At the HSEsol, of the electrons alone, at long wavelengths level, MgHgS2 (space group R-3m) shows a linear birefringence of 0.742 and a refractive index n of 2.275.

According to r2SCAN+U, monoclinic AlRh3Ir8V12O48 (space group No. 12) (temperature: 300, grain: 50) has a r2SCAN+U BTE 4ph share of heat-carrying phonon scattering at T = 300 K of 2.8 % and a phonon mean free path at 50% cumulative lattice thermal conductivity at 300 K (BTE, r2SCAN+U) of 219.6 nm.

According to r2SCAN, cubic ZrFePo (space group No. 216) has a rigidity modulus of 64 GPa and a Young modulus of 165 GPa.

According to r2SCAN, La4InO3 (space group P63/mmc) has a calculated electronic band gap of 0.00 eV.

According to r2SCAN, tetragonal Ba2Sc2O5 (space group No. 123) has a volume of 15.7 A^3/atom.

At the r2SCAN+rVV10 level, monoclinic PbHfCl6 (space group No. 5) shows a formation enthalpy of -1.89 eV atom⁻¹.

At the r2SCAN level, orthorhombic Zr3WN6 (space group No. 36) shows a formation enthalpy of -1.42 eV atom⁻¹.

According to Boltzmann equation in PET-MAD, on a structure that the potential relaxed and DFT didn't, hexagonal BaLa4Si3O13 (space group No. 173) (temperature: 300) has a mean phonon thermal conductivity κph at 300 K from the Peierls-Boltzmann equation with a learned interatomic potential of 1.32 W/(m·K), a MLIP-BTE lattice thermal conductivity κL in the best-conducting direction at 300 K of 1.55 W/(m·K), a lattice contribution to the thermal conductivity at 300 K, minimized over direction (Boltzmann equation, ML interatomic potential) of 1.20 W/(m·K), a ratio of κL along the most conductive direction to that along the least conductive at 300 K (Boltzmann transport, ML interatomic potential) of 1.29, a directionally averaged lattice thermal conductivity κL of the isotopically pure crystal at 300 K from the phonon BTE with an ML potential of 1.32 W/(m·K) and an average phonon linewidth-to-frequency ratio at 300 K from the Boltzmann transport equation with a machine-learned interatomic potential of 3.18 %.

At the r2SCAN+U level, Cu2PdO4 (space group I41/a) (remark: the magnetic order is undecided) shows a net spin moment of 0.05 μ_B/atom.

At the r2SCAN level, hexagonal PbTiO3 (space group No. 186) shows a ρ of 6.46 g/cm³, an energy above the lowest-energy combination of other phases of 188 meV per atom and a cohesive energy of the solid of 5.56 eV atom⁻¹. Experiment gives PbTiO3 (P4mm) a density of 7.9 g/cm³ (single crystal).

At the PBEsol level, rhombohedral ScHfC2 (space group No. 166) shows a rigidity modulus of 130 GPa and a Young modulus of 321 GPa.

At the r2SCAN level, monoclinic HgCd3GeTe6 (space group No. 9) (temperature: 300) shows a r2SCAN-BTE phonon thermal conductivity at 300 K, maximised over all directions of 0.44 W/(m·K), an average lattice thermal conductivity κL at 300 K without isotope scattering (Boltzmann transport equation, r2SCAN) of 0.42 W/(m·K), a four-phonon scattering fraction for heat-carrying modes at 300 K from the Boltzmann transport equation with r2SCAN of 16.9 %, a cutoff MFP giving half of the total lattice thermal conductivity at 300 K by the BTE with the r2SCAN meta-GGA of 48.5 nm, a κph,a (300 K, r2SCAN BTE) of 0.44 W/(m·K) and a r2SCAN lattice thermal conductivity κL in the b direction at 300 K from the phonon Boltzmann equation of 0.40 W/(m·K).